{"compound": "the reaction Rh(acac)(cod)* → Rh(CH3C(O)CHC(CH2)O)(cod)* + H* on Rh(111) precovered with 15.9 Zn per nm²", "system": "1.57 nm² cell, acac: acetylacetonate, cod: 1,5-cyclooctadiene", "method": "RPBE//rev-vdW-DF2", "remark": "it binds differently on the clean surface", "ΔEa,app (covered − clean), with gas-phase reference states [eV]": 1.89}
{"compound": "reaction H2* → 2 H* on Ru(10-15) precovered with 2.4 Me-amd per nm²", "system": "1.69 nm² cell, Me-amd: N,N'-dimethylacetamidinate", "method": "rev-vdW-DF2", "remark": "this method missed its lab check on clean surfaces' barriers; the clean surface's cell may differ in width", "ΔEa,app (covered − clean), with gas-phase reference states [eV]": 0.35}